Simulation summary

At the rev-vdW-DF2 level, Na2PdBr6 (R-3) shows an enthalpy of formation of -1.1 eV/atom.
At the PET-OMat-S (machine-learned potential) level, Co₂MnPd (P4/nmm, No. 129) shows an enthalpy of formation of 0.0 eV/atom.
According to SG4, Ti₃S₅Te (P31m, No. 157) (remark: doubtful: it includes the strain energy of another functional's geometry) has an enthalpy of formation of -1.2 eV/atom.
According to SevenNet-0 (machine-learned potential), La2Pt5Si2 (P4/mmm) has an enthalpy of formation of -1.0 eV/atom.